Calculated properties

compound & symmetry & functional & remark & enthalpy of mixing ΔH_mix from the I4/mmm end members WCr2 and WMo2 [meV atom⁻¹] \\
\hline
W2CrMo3 & Amm2 & revTPSS & doubtful: it includes the strain energy of another functional's geometry & 40.24 \\
W2Cr3Mo & Amm2 & RPA@r²SCAN & - & 15.66 \\